DFT results

| Compound | Space group | Functional | Result |
|---|---|---|---|
| Sr2MnHfO6 | C2/m | r²SCAN+U | volume per atom 12 Å^3/atom |
| La2YCu | P4mm | r²SCAN | elastic constant C11 75.0 GPa; elastic constant C12 16.9 GPa; elastic constant C13 26.4 GPa; elastic constant C33 62.3 GPa; elastic constant C44 26.7 GPa; elastic constant C66 19.2 GPa |
| Er(ClO4)3 | P6_3/m | r²SCAN | average net Bader charge per Er atom 2.41 e; average net Bader charge per Cl atom 3.47 e; average net Bader charge per O atom -1.07 e |
| Y5BiP6 | C2/m | r²SCAN | elastic constant C11 166 GPa; elastic constant C12 43.6 GPa; elastic constant C13 56.6 GPa; elastic constant C22 166 GPa; elastic constant C23 56.9 GPa; elastic constant C33 152 GPa |
| SrPb2MnCl8 | P2/m | HSE | largest absolute integrated magnetization in any Mn atomic sphere 4.51 μB |
| AgAlSi3O8 | P-1 | r²SCAN | effective mass of holes at 8° to the a-axis 8.8 m₀; hole eff. mass (18° from [011]) 41 m₀ |
| Ca6Ga2Al | Immm | r²SCAN | formation energy per atom -0.3 eV atom⁻¹ |
| SrMgPdGa | R3m | r²SCAN | absorptive part of the interband relative permittivity at 0.5 eV 23; absorptive part of the interband relative permittivity at 0.75 eV 36; absorptive part of the interband relative permittivity at 1 eV 31; absorptive part of the interband relative permittivity at 1.25 eV 29; absorptive part of the interband relative permittivity at 1.5 eV 15; absorptive part of the interband relative permittivity at 2 eV 9.9 |
| Cu3AsS | P2_1/m | r²SCAN | average QTAIM atomic volume of Cu 12.9 Å3; average QTAIM atomic volume of As 20.8 Å3; average QTAIM atomic volume of S 23.9 Å3 |
| Ti5Rh | P4/mmm | r²SCAN | net magnetization 0.0 Bohr magnetons per atom |
| RbCuBr3 | I4/mmm | r²SCAN+U+rVV10 | formation energy per atom -1.1 eV atom⁻¹ |
| MgMn4Rh5 | P4/mmm | r²SCAN | DOS at the Fermi level 0.71 per eV per atom |
| Cu2AuGe4 | C2/m | r²SCAN | Fermi-level density of states g(EF) in the presence of SOC 0.36 per eV per atom |
| Tl2BaNb2O7 | C2/m | r²SCAN+rVV10 | electric field gradient Vzz at Nb -7.31 ×10²¹ V/m²; EFG asymmetry parameter η at the Nb site 0.24; Nb NQCC (absolute value) 56.6 MHz; Nb NQR frequency ν_NQR (highest line) 9.38 MHz |
| RaCr(PO4)2 | C2/m | r²SCAN+U | effective density of states at the valence band edge at 300 K 2.2e+20 per cm³; spacing between the uppermost valence band and the next one of like spin 0.28 eV; depth of the opposite-spin valence-band top below the VBM 0.45 eV |
| CeCd(AsO4)2 | I-4m2 | HSE | calculated band gap 3.4 eV |
| BaSrAl4 | Imm2 | r²SCAN | average QTAIM atomic volume of Ba 27.9 Å3; average QTAIM atomic volume of Sr 20.9 Å3; average QTAIM atomic volume of Al 27.2 Å3 |
| Co7Ir | Fm-3m | r²SCAN | C_abs/V of a small sphere in water (400–700 nm) 13 μm²/μm³; C_abs/V of a small sphere in water (700–1350 nm) 3.6 μm²/μm³ |
| Tl3CuCd2F9 | C2/m | r²SCAN+U | electric field gradient Vzz at Cu 28.9 ×10²¹ V/m²; EFG asymmetry parameter η at the Cu site 0.01; Cu NQCC (absolute value) 154 MHz; Cu NQR frequency ν_NQR (highest line) 76.8 MHz; electric field gradient Vzz at Cd 2.27 ×10²¹ V/m²; EFG asymmetry parameter η at the Cd site 0.18 |
| La5Sn3I | P6_3/mcm | r²SCAN | average net Bader charge per La atom 1.28 e; average net Bader charge per Sn atom -1.86 e; average net Bader charge per I atom -0.83 e |
| Rb2Cu2ZrTe4 | C222 | r²SCAN+rVV10 | energy offset between the first and second valence bands 0.48 eV |
| Ba3Sr3Bi2N2 | P63/mmc | r²SCAN+rVV10 | average net Bader charge per Ba atom 1.20 e; average net Bader charge per Sr atom 1.38 e; average net Bader charge per Bi atom -1.96 e; average net Bader charge per N atom -1.92 e |
| Sc2Sb | P4/nmm | r²SCAN | reflectivity for light of wavelength 450 nm 38 %; reflectivity for light of wavelength 550 nm 33 %; reflectivity for light of wavelength 633 nm 44 %; reflectivity for light of wavelength 650 nm 45 % |
| SrBi | P4/mmm | r²SCAN+rVV10 | average QTAIM atomic volume of Sr 21.1 Å3; average QTAIM atomic volume of Bi 47.0 Å3 |
| Nb2RhAu2 | Immm | r²SCAN | B0 202 GPa |
| Y4MgPdZn2 | R-3m | r²SCAN | DOS at the Fermi level 0.63 per eV per atom |
| LaZnAsN | R3m | r²SCAN | dNN(Zn–N) 1.91 Å; dNN(La–N) 2.38 Å; dNN(Zn–As) 2.53 Å |
| CsRbSeS | P3m1 | r²SCAN+rVV10 | average net Bader charge per Cs atom 0.78 e; average net Bader charge per Rb atom 0.79 e; average net Bader charge per Se atom -0.68 e; average net Bader charge per S atom -0.89 e |
| MgV2Ir3 | P4/mmm | r²SCAN | real dielectric function ε1(633 nm) 0.75; ε2 at 633 nm 29 |
| SrLaCu2AmO6 | I4mm | r²SCAN | magnitude of the Cu spin magnetic moment with spin-orbit coupling 0.44 μB; magnitude of the Am spin magnetic moment with spin-orbit coupling 5.18 μB |
| CuPd2Te2 | Ibam | r²SCAN | Pd NQCC (absolute value) 23.5 MHz; Pd NQR frequency ν_NQR (highest line) 7.03 MHz; electric field gradient Vzz at Te 4.88 ×10²¹ V/m²; EFG asymmetry parameter η at the Te site 0.52 |
| vanadium(III) oxyfluoride | Pnma | r²SCAN+U shifted to the HSE06 gap | E_onset (direct absorption, α = 1/μm) 3.30 eV; calculated absorption edge offset above Eg 0.16 eV; E_onset (direct absorption, α = 10/μm) 4.14 eV; direct-transition absorption coefficient α(589 nm) 0.00 per μm; theoretical maximum power conversion efficiency of a 0.5 μm thick solar cell from direct absorption 2.0 % |